DFT results

compound	space group	case	functional	remark	result	observed
As6Bi2Sn3	Cm	Al on the Sn site (AlSn) (site 3 of 3), 1 of 9 replaced	SOGGA	doubtful: it includes the strain energy of another functional's geometry	energy of substitution 0.1 eV	-
AlFeGa	I4mm	-	PBEsol	-	volume 12 Å³ per atom	-
Nb2WVS8	Pmm2	neutral S vacancy (site 3 of 4), 24-atom cell	LDA	-	density of states within about 0.4 eV of the Fermi energy 0.594 states/eV per atom	-
Al4Ge2RhY2	I4/mmm	-	PBEsol	-	density of states within about 0.2 eV of the Fermi energy 0.284 states/eV per atom	-
Hf3S4Se4V	Pm	ultrathin sheet, 1-layer-thick film	BEEF-vdW	-	density of states within about 0.2 eV of the Fermi energy 0.423 states/eV per atom; spin polarization ratio near the Fermi energy 89.36 %; largest local magnetic moment (spin contribution) 1.183 Bohr magnetons	-
c-Zr3N4	I-43d	Re substituting for Zr, 1 in 12	r2SCAN	doubtful	energy of substitution 5.7 eV	-
In5GaAl2As8	Pm	neutral In vacancy (site 5 of 5), 32-atom cell, from the pure elements	LDA	doubtful: it includes the strain energy of another functional's geometry	energy of formation 3.3 eV	-
Re5Ta2	C2/m	-	AM05	-	density of states within about 0.4 eV of the Fermi energy 0.723 states/eV per atom	-
Al8Pt6Si	R-3	-	HSE06	-	E_form -1.1 eV/atom	-
fergusonite NbO4Y	-	Hf on the Nb site (HfNb), 1 of 4 replaced	HSE06	-	theoretical largest gap near EF 4.347 eV; theoretical energy separation between the highest filled and lowest empty states 0.394 eV; net spin magnetisation per cell 1 Bohr magnetons; largest local magnetic moment (spin contribution) 0.366 Bohr magnetons	undoped NbO4Y (C2/c): optical gap = 4.4 eV (luminescence excitation spectrum)
gamma-Mg2O4Si	-	Pb on the Mg site (PbMg), 1 of 8 replaced	DD-RSH-CAM	-	theoretical largest gap near EF 4.779 eV; theoretical energy separation between the highest filled and lowest empty states 4.779 eV	undoped Mg2O4Si (forsterite, Pnma): band gap = 8.4 eV (single crystal)
Ta2Ru5Al3	P-1	neutral Ru vacancy (site 2 of 3), 30-atom cell, from the pure elements	PET-MAD-S 1.6 (machine-learned potential)	-	energy of formation 2.6 eV	-
AuCa4Pt (001)	C2/c	8.2 Å thick layer	PBEsol	-	density of states within about 0.2 eV of the Fermi energy 0.618 states/eV per atom	-
La2Ni3AuAs4	P-4m2	neutral Ni-on-La antisite, 30-atom cell	r2SCAN	-	density of states within about 0.4 eV of the Fermi energy 0.460 states/eV per atom	-
InAlSe2	C2/c	(100) surface, 12.0 Å film	MACE-MPA-0 (machine-learned potential)	-	E_surf 0.1 J/m2	-
zircon-type ScVO4	I41/amd	C substituting for O, 1 in 24	r2SCAN	-	energy of substitution 8.2 eV	-
Al16Ir7Ti6	Fm-3m	Mn on the Ir site (MnIr) (site 1 of 2), 1 of 7 replaced	LAK	doubtful: it includes the strain energy of another functional's geometry	energy of substitution 3.2 eV	-
Nb3Pt2Ti4	P-3m1	-	r2SCAN	-	a-axis length 4.450 Å; c 8.497 Å; ρ 9.804 g/cc; mean distance to the closest neighbouring atom 2.718 Å; shortest interatomic distance d_min 2.716 Å	-
Fe9Ge (010)	C2/m	6.0 Å thick layer	HSE12s	-	total magnetic moment per atom 2.8 μ_B/atom	-
SbSiTe3	R-3	ultrathin sheet, 4-layer	r²SCAN+rVV10	-	EA 4.0 eV	-
TaMo3Si2Ge6	Pm	W substituting for Mo (next to 5 Ge and 4 Si), 1 in 6	PBEsol	-	density of states within about 0.4 eV of the Fermi energy 0.222 states/eV per atom	-
BiNa2Te4Y	P2/m	Pb on the Bi site (PbBi), 1 of 4 replaced	rSCAN	doubtful: it includes the strain energy of another functional's geometry	energy of substitution 0.4 eV	-
CoMg2RhSb2	Ibam	-	MACE-MPA-0 (machine-learned potential)	-	VRH shear modulus G 26.15 GPa; aggregate Young's modulus Y (VRH) 69.96 GPa; polycrystalline Poisson's ratio ν (Hill average) 0.338; longitudinal sound velocity vl (polycrystalline) 4.013 km s⁻¹; transverse sound velocity vt of the polycrystalline aggregate 1.988 km s⁻¹; Debye temperature from elastic constants 249.0 K	-
beta-Mn-type Al2CMo3	-	-	r²SCAN+D3(BJ)-ATM	-	density of states within about 0.4 eV of the Fermi energy 0.621 states/eV per atom	-